* La7SbSe5 (Cmcm): r2SCAN+rVV10 electrons per atom (filled shells, La 5d) 2.2, band centre from the Fermi level (filled shells, La 5d) -2.66 eV, electrons per atom (filled shells, La 4f) 0.2, band centre from the Fermi level (filled shells, La 4f) -2.17 eV, electrons per atom (filled shells, Sb 5s) 1.5, band centre from the Fermi level (filled shells, Sb 5s) -9.32 eV
* monoclinic Ca₂PPt₂ (C2/c, #15): r2SCAN electrons per atom (filled shells, Pt 5d) 9.2, band centre from the Fermi level (filled shells, Pt 5d) -3.60 eV, electrons per atom (filled shells, P 3p) 4.1, band centre from the Fermi level (filled shells, P 3p) -4.08 eV
* orthorhombic C₂H₅O₅P (P2₁2₁2₁, #19): r2SCAN+rVV10 distance to the next valence band 0.00 eV
* tetragonal FeGa₂Rh₃ (P4/mmm, #123): r2SCAN energy of formation -0.58 eV/atom